DFT results

Within LDA on r2SCAN+rVV10 geometries, an MFM capacitor at V = 0 (film: Pca21 Hf0.5Zr0.5O2 (001), both electrodes: Mo (110)) (8 cation planes, ordered cation sublattice, film's in-plane lattice imposed on bcc Mo, abrupt monodomain model, top interface with Sc on all outermost cation sites and a deficit of 1/2 O per such site, P (from cubic fluorite) pointing away from the bottom interface) (remark: not checked against measurements; the film became distorted at an interface) is found to have an out-of-plane electric field in the film (negative when opposite to the polarization) of -3.6 MV/cm.